{"compound": "InP(100)-(2×2), ending in P dimers with one H each", "system": "etch step *In + *PH + HF(g) + H2O(g) → *In-F + *PH-H + H2O(g) (HF splitting its H-F bond over In and PH, with H2O as the proton's relay), 1.39 nm² cell", "method": "r2SCAN+rVV10", "bond length of the newly formed In–F bond in the product state [Å]": 2.16, "bond length of the newly formed P–H bond in the product state [Å]": 1.42}
{"compound": "amorphous InGaZnO4 with 6.9 OH per nm²", "system": "etch step *In + *OH + HF(g) + HF(g) → *In-F + HF(g) + H2O(g) (HF turning OH into H2O, with a second HF as the proton's relay, with its F going to In), 1.16 nm² cell", "method": "r2SCAN+rVV10", "remark": "one patch of a glass that a learned potential made; the surface is metastable, as it has a lower form", "bond length of the newly formed In–F bond in the product state [Å]": 2.02}